{"formula": "L12 Ag₃In", "case": "[111] axis strained uniaxially by -0.5%", "xc": "BEEF-vdW", "DOS within ~0.2 eV of E_F [states/eV per atom]": 0.324, "average band velocity magnitude at E_F [10⁵ m/s]": 11.76}
{"formula": "IrNiGe", "sg": "No. 129", "xc": "HSE06", "DOS within ~0.2 eV of E_F [states/eV per atom]": 0.607}
{"formula": "Ti₂WNi", "sg": "No. 225", "case": "[001] axis strained uniaxially by +1%", "xc": "HSEsol+SOC", "DOS within ~0.2 eV of E_F [states/eV per atom]": 0.306, "average band velocity magnitude at E_F [10⁵ m/s]": 3.526, "strain energy [meV atom⁻¹]": 1.092, "applied uniaxial stress (σ > 0 for tension) [GPa]": 2.543}
{"formula": "In3AlBi4", "sg": "R3m", "case": "on the lattice of In3AlSb4", "xc": "PBEsol", "DOS within ~0.2 eV of E_F [states/eV per atom]": 0.051}
{"formula": "Zr₂V₃Ir", "sg": "No. 166", "xc": "r2SCAN", "DOS within ~0.2 eV of E_F [states/eV per atom]": 0.535, "isotropically averaged Drude plasma energy [eV]": 3.149, "ab-plane unscreened plasma frequency [eV]": 3.028, "free-carrier plasma energy in the c direction [eV]": 3.378, "orientationally averaged ρλ figure of merit [10⁻¹⁶ Ω m²]": 20.98, "basal-plane resistivity scaling figure of merit (ρ_0λ) [10⁻¹⁶ Ω m²]": 22.44}
{"formula": "ordered Sn₀.₄Si₀.₆", "sg": "No. 44", "xc": "LDA", "DOS within ~0.2 eV of E_F [states/eV per atom]": 0.072}
{"formula": "Ir₂PdGa₃", "sg": "No. 123", "case": "strained +4.5% in shear between [100] and [001]", "xc": "HSE06", "DOS within ~0.2 eV of E_F [states/eV per atom]": 0.197, "strain energy [meV atom⁻¹]": 5.615, "σ_shear [GPa]": 2.562}
{"formula": "HfPdZn₂", "sg": "No. 123", "xc": "PBEsol", "DOS within ~0.2 eV of E_F [states/eV per atom]": 0.581, "average band velocity magnitude at E_F [10⁵ m/s]": 5.423, "isotropically averaged Drude plasma energy [eV]": 6.103, "ab-plane unscreened plasma frequency [eV]": 6.924, "orientationally averaged ρλ figure of merit [10⁻¹⁶ Ω m²]": 8.616, "basal-plane resistivity scaling figure of merit (ρ_0λ) [10⁻¹⁶ Ω m²]": 6.647}